Computed values

compound, symmetry, system, functional, remark, result
Ga2 Ge1 Sb1, P3m1, -, r²SCAN+rVV10, -, net magnetization 0.0 Bohr magnetons per atom
LaCo4Ge6, I-42m, -, r2SCAN, -, formation enthalpy -0.3 eV atom⁻¹
Fe2 Ga1 Ir1 O6, Ibca, -, r²SCAN+U, -, V/N 10 A^3/atom
Ir2 Li1 Mn4 Pt5, P4/mmm, -, r2SCAN, -, density ρ 15.39 g/cm^3; signed distance to the hull of all other phases (positive above) 206 meV atom⁻¹; cohesive energy 5.17 eV atom⁻¹; electronic DOS g(EF) 0.70 per eV per atom
ZnMo2O6, P321, -, r2SCAN, -, density ρ 6.07 g/cm^3; signed distance to the hull of all other phases (positive above) 83 meV atom⁻¹; cohesive energy 5.25 eV atom⁻¹; electronic DOS g(EF) 0.18 per eV per atom
Be1 P2, I-42d, -, r²SCAN+rVV10, -, net magnetization 0.0 Bohr magnetons per atom
K5TiVOF12, Cm, -, derived from DFT (r²SCAN), -, energy gap Eg of the r²SCAN calculation used as input to G₀W₀ 1.78 eV
O7 S1 Sr1 Ta1, P-1, -, r2SCAN, -, formation enthalpy -2.5 eV atom⁻¹
In1 Sn1 V6, P4/mmm, -, r2SCAN, -, net magnetization 0.0 Bohr magnetons per atom
MgSO3·5H2O, P-1, -, the RPA on the volume (on r²SCAN's orbitals), -, RPA atomic volume 8.80 A^3/atom
Cu5 Ti1, F-43m, -, r2SCAN, -, net magnetization 0.0 Bohr magnetons per atom
CuAlW2N4, Pnnm, (110) surface, r2SCAN, may be polar, surface energy σ 2.1 J m⁻²
Ge1 Sb2 Se5, P21/m, -, r²SCAN+rVV10, -, formation enthalpy -0.2 eV atom⁻¹
MgHgZn2S4, I-4, -, r2SCAN, -, bulk modulus B 68 GPa
Mn4 Pd3 Zn1, Pmmm, -, r2SCAN, -, largest site-resolved magnetic moment 4.06 μ_B; saturation magnetization 0.00 T; absolute value of the spin polarization at EF 0.00 %; min(E_non-FM) − EFM -95 meV per magnetic atom
Mn1 Ru3, Pmmn, -, r2SCAN, -, shear modulus μ 137 GPa; E-modulus 345 GPa
CuFeSc2O5, Pmma, -, r²SCAN+U, -, net magnetization 0.0 Bohr magnetons per atom
Hf1 Si1 Y2, P42/n, -, r2SCAN, the magnetic order is undecided, net magnetization 0.3 Bohr magnetons per atom
Mo2SiO5, C2, -, r2SCAN, -, formation enthalpy -2.3 eV atom⁻¹
Al3 Ir1 Mo1, I4mm, -, r2SCAN, -, density ρ 8.47 g/cm^3; signed distance to the hull of all other phases (positive above) 198 meV atom⁻¹; cohesive energy 5.16 eV atom⁻¹; electronic DOS g(EF) 0.47 per eV per atom
In1 Na1 O4 Sn1, Pmc21, -, HSE06, -, calculated Eg 3.4 eV
Cs2 Ge4 Mg1, F-43m, -, r2SCAN, -, net magnetization 0.0 Bohr magnetons per atom
La3 Si5 Y2, Cmcm, -, r2SCAN, -, V/N 24 A^3/atom
L-SbOF, -, -, r2SCAN, -, bulk modulus B 17 GPa